First-principles data

Within r2SCAN meta-GGA, Lu$_2$NbO$_5$(OH) (P2/c) is found to have a D$_{calc}$ of 8.00 g/cm³, a formation energy with respect to competing phases of 58 meV per atom and a cohesive energy of 6.58 eV/atom.

Within r2SCAN meta-GGA, Ba$_2$SrNb$_2$O$_8$ (P2$_1$) is found to have a D$_{calc}$ of 5.14 g/cm³ and a cohesive energy of 6.34 eV/atom.